With hybrid DFT (HSE06), we obtain for a substitutional In impurity next to a substitutional Au impurity in diamond cubic Si (charge -1, spin 1/2, about Cs symmetry, nucleus: Si with 3 Si at 2.32 to 2.35 Å and 1 Au at 2.35 Å, 4.13 Å from the atom with the most spin) a net spin on the atom (in its Voronoi cell) of 0.007 electrons, a net s spin on the atom (in its PAW sphere) of -0.003 electrons, a net p spin on the atom (in its PAW sphere) of -0.005 electrons and a net d spin on the atom (in its PAW sphere) of 0.005 electrons.